When the reaction O-Ti(OiPr)3* + H2O → O-Ti(OH)(OiPr)2* + iPrOH (co-reactant's ligand exchange; following O-H* + Ti(OiPr)4 → O-Ti(OiPr)3* + iPrOH; the grafted Ti is bonded to two O and one OH of the surface) on hydroxylated monoclinic ZrO2(001), with 7.5 bridging OH per nm² (1.07 nm² cell) is calculated with r²SCAN+rVV10, the post-reaction bond distance R(Ti-O) of the newly formed bond is 2.02 Å.